* orthorhombic AlGa2Zr2 [Fdd2]: r²SCAN states at the Fermi level per eV per atom of its element (Zr 4d) 0.96, states at the Fermi level per eV per atom of its element (Ga 4s) 0.015, states at the Fermi level per eV per atom of its element (Ga 4p) 0.22, states at the Fermi level per eV per atom of its element (Al 3p) 0.13